| Compound | Symmetry | System | Functional | Computed band gap [eV] | measured |
|---|---|---|---|---|---|
| Mn₁₀FeOs | P1, #1 | - | r2SCAN+rVV10 | 0.00 | - |
| Cu₂AlFeS₄ | I4̄, #82 | - | DFT (r2SCAN) | 0.00 | - |
| Ge2Si | Cmc21 | (100) surface, 11.8 Å film, hydrogen-capped | hybrid DFT (HSE06) | 1.62 | - |
| MgScAu2 | - | (110) film, about 9 Å thick, with Cu for the outermost Au | DFT-PBEsol | 0.00 | - |
| Ni3AgAl4 | P4/mmm | (110) surface, 8.1 Å film | hybrid DFT (HSE06) | 0.00 | - |
| ZrAu₂ | - | slab cut parallel to the (100) plane, thickness ~7 Å, Ag replacing the outermost Au atoms | hybrid DFT (HSE06) | 0.00 | - |
| TaSn₄S₅Se₅ | Cm, #8 | - | SG4 | 0.00 | - |
| (112̄0) VPdS₂ surface | P6̄m2, #187 | thickness t = 4.6 Å | hybrid DFT (HSE06) | 0.00 | - |
| La₄RuZn₂ | C2/m, #12 | - | DFT (r2SCAN) | 0.00 | - |
| MgAgF₄ | P2₁/c, #14 | - | hybrid DFT (HSE06) | 0.00 | - |
| FrNbF6 | R-3 | (11-20) surface, 12.2 Å film | HSEsol | 7.38 | - |
| (010) Ga₃N₂P surface | Cmc2₁, #36 | thickness t = 8.8 Å | HISS | 3.03 | - |
| LaCuAlSi2 | I-4m2 | - | DFT-PBEsol | 0.00 | - |
| ordered MgPd₅Al₀.₅Ga₁.₅ | Amm2, #38 | - | DFT-PBEsol | 0.00 | - |
| Zr₂FeIn | - | slab cut parallel to the (110) plane, about 9 Å thick, orientation given in the ordered crystal's axes, with gallium in place of the outermost indium | DFT-PBEsol | 0.00 | - |
| chalcopyrite CuAlSe₂ | I4̄2d, #122 | - | CAM-B3LYP | 5.01 | band gap 2.7 eV (chalcopyrite, direct) |
| (100) CaZn₂GaAl surface | I4̄m2, #119 | thickness t = 4.1 Å | DFT-PBEsol | 0.00 | - |
| (101̄0) Ba₇Sr₄Ca surface | P3̄m1, #164 | thickness t = 17.5 Å | HSE03 | 0.00 | - |
| (112̄0) V₃Ru₃Ga₂ surface | R3m, #160 | thickness t = 10.5 Å | hybrid DFT (HSE06) | 0.00 | - |
| Bi₂PoSe₂ | R3m, #160 | ultrathin sheet, layer count 2 | r2SCAN+D3(BJ) | 0.33 | - |
| (100) Pd₄Au₃Al surface | I4/mmm, #139 | thickness t = 8.2 Å | r2SCAN+D3(BJ) | 0.00 | - |
| Mg₂MnCl₆ | C2/m, #12 | ultrathin sheet, 1 ML | HISS | 6.03 | - |
| ordered CdS₀.₅Te₀.₅ | Pmn2₁, #31 | - | TASK | 1.67 | - |
| (100) LaGaAl₃ surface | I4mm, #107 | thickness t = 8.5 Å | WC | 0.00 | - |